We ran HSE06 on neutral V_P (site 1 of 2) in Ga3Al2P3Sb2 (Cm) (30-atom host supercell, chemical potentials taken from the elemental phases) (remark: doubtful: it includes the strain energy of another functional's geometry) and found that its defect formation enthalpy ΔHf is 3.9 eV. We ran PET-OMat-S+D3(BJ) (machine-learned potential) on neutral Ca_Rb in RbCaCl3 (R3c) (40-atom host supercell, chemical potentials taken from the elemental phases) and found that its defect formation enthalpy ΔHf is 0.2 eV. We ran HSE06 on neutral O_i in Mo2Rh5Co (Amm2) (32-atom host supercell, chemical potentials taken from the elemental phases) (remark: doubtful: it includes the strain energy of another functional's geometry) and found that its defect formation enthalpy ΔHf is 0.7 eV. When neutral V_Al (10-fold site) in EuFe4Al8 (I4/mmm) (26-atom host supercell, chemical potentials taken from the elemental phases) is calculated with PBEsol, the defect formation enthalpy ΔHf is 2.7 eV. When neutral V_In (site 4 of 8) in Au5In8Sb2 (Cm) (45-atom host supercell, chemical potentials taken from the elemental phases) is calculated with vdW-DF3-opt2 (remark: doubtful: it includes the strain energy of another functional's geometry), the defect formation enthalpy ΔHf is 0.2 eV. When neutral Te_Se in K2PbSeTe (P21/m) (40-atom host supercell, chemical potentials taken from the elemental phases) is calculated with LDA (remark: doubtful: it includes the strain energy of another functional's geometry), the defect formation enthalpy ΔHf is 0.3 eV. We ran r2SCAN on neutral V_Ta in TaPd9Ga2 (P4/mmm) (48-atom host supercell, chemical potentials taken from the elemental phases) (remark: doubtful) and found that its defect formation enthalpy ΔHf is 3.3 eV. When neutral O_i in Hf2Pt2S3Se5 (P3m1) (48-atom host supercell, chemical potentials taken from the elemental phases) is calculated with LDA (remark: doubtful: it includes the strain energy of another functional's geometry), the defect formation enthalpy ΔHf is -2.2 eV. When neutral V_Ca in CaB2S4 (Cc) (42-atom host supercell, chemical potentials taken from the elemental phases) is calculated with N12 (remark: doubtful: it includes the strain energy of another functional's geometry), the defect formation enthalpy ΔHf is 5.8 eV. When neutral V_Sn (site 1 of 5) in Sn7Ge2Si7 (P2) (32-atom host supercell, chemical potentials taken from the elemental phases) is calculated with r2SCAN (remark: doubtful: a label or description may not fit the structure that was computed), the defect formation enthalpy ΔHf is 2.0 eV. We ran MACE-MPA-0 (machine-learned potential) on neutral Mg_Si (site 1 of 2) in MgSiO3 (Imm2) (30-atom host supercell, chemical potentials taken from the elemental phases) and found that its defect formation enthalpy ΔHf is 4.2 eV. We ran vdW-DF on neutral Se_i in TaSn2S4Se2 (C2/m) (27-atom host supercell, chemical potentials taken from the elemental phases) (remark: doubtful: it includes the strain energy of another functional's geometry) and found that its defect formation enthalpy ΔHf is 2.4 eV. When neutral V_In in InCuGa2O4 (C2/m) (32-atom host supercell, chemical potentials taken from the elemental phases) is calculated with r2SCAN, the defect formation enthalpy ΔHf is 0.4 eV. We ran PBEsol on a neutral O interstitial in Sc4InAlN6 (P2/m) (24-atom cell, from the pure elements) and found that its defect formation enthalpy ΔHf is 0.2 eV. When a neutral Pt vacancy in Co3Pt (I4/mmm) (32-atom cell, Co-rich) is calculated with r2SCAN+rVV10 (remark: doubtful: it includes the strain energy of another functional's geometry), the defect formation enthalpy ΔHf is 2.1 eV. We ran r2SCAN+SOC on a neutral Pd-on-Au antisite (site 2 of 2) in PdAu6Sn (P-6m2) (24-atom cell, from the pure elements) (remark: doubtful: it includes the strain energy of another functional's geometry) and found that its defect formation enthalpy ΔHf is -0.4 eV.